formula	symmetry	system	functional	remark	result	experiment
Al3PAs2	P3m1, #156	+1.5% biaxial strain in the (0001) plane, other dimensions held	DFT-PBEsol	-	lowest optical phonon frequency at Γ (imaginary shown as negative) 67.20 cm-1; average ε∞ 9.253	-
rock-salt InN	Fm-3m, #225	-	GFN1-xTB (tight binding)	-	aggregate compressional wave velocity VP 5.430 km/s; transverse elastic wave velocity in the polycrystal 3.107 km/s; Debye temperature ΘD from the average sound velocity 423.0 K	InN (P63mc): Debye temperature = 660 K (calorimetric, fit over narrow temperature range, heat capacity Debye fit)
Hg3STe2	P-3m1	on the lattice of Cd3STe2	r2SCAN+D3(BJ)	-	density of states within about 0.2 eV of the Fermi energy 0.435 states/eV per atom	-
LiBaTiNbO6	F-43m, #216	-	DFT (r2SCAN)	-	E_f -3.1 eV atom⁻¹	-
WRe3Se3Te5	P3m1, #156	-	rev-vdW-DF2	-	E_f 0.1 eV atom⁻¹	-
HfWO5	Pmm2, #25	+2% biaxial strain in the (001) plane, other dimensions held	HSE06@PBE	-	calculated E_gap 1.7 eV	-
ZrCrN2	P4/mmm	+2.25% biaxial strain in the (001) plane	DFT-PBEsol	-	relative change in the (001) interplanar spacing -0.714 %	-
Co2Cu3Al2	R3m, #160	-	PET-OMat-S (machine-learned potential)	-	single-crystal elastic constant C44 49.86 GPa; Poisson's ratio νH in the Hill approximation 0.334; aggregate compressional wave velocity VP 5.365 km/s; transverse elastic wave velocity in the polycrystal 2.682 km/s; Debye temperature ΘD from the average sound velocity 387.0 K	-
LuTaO4	Cmmm, #65	-	DFT (r2SCAN)	doubtful	electron effective mass 0.96 m0	-
CdPb2Te3	P-3m1, #164	-	rSCAN	-	electron effective mass 0.18 m0	-
Sc4Al3N7	R-3m, #166	-	DFT (r2SCAN)	-	electron effective mass 0.37 m0	-
cubic SbRb3	Fm-3m	-	DFT-PBE	-	direction-averaged hole mass mh (harmonic mean) 0.885 m0	-